Simulation summary

Task: estimate the PBEsol result for O on the C site (site 1 of 2) in AlNb4C3 MAX phase (4.17% O).
Answer: density of states within about 0.4 eV of the Fermi level 0.341 states/eV per atom

Task: estimate the r2SCAN result for trigonal AgCu2Sc3Se6 (space group P-31m, no. 162).
Answer: volume 20.2 Å³ per atom